{"formula": "MgAl2CS2", "sg": "No. 164", "xc": "r²SCAN+rVV10", "cell volume per atom [A^3/atom]": 16}
{"formula": "CsTiTa2S6", "sg": "No. 193", "xc": "r²SCAN", "cell volume per atom [A^3/atom]": 27}
{"formula": "LiTa3S6", "sg": "P6322", "xc": "r²SCAN", "cell volume per atom [A^3/atom]": 19}
{"formula": "SiN", "sg": "Pbca", "xc": "r²SCAN", "cell volume per atom [A^3/atom]": 12}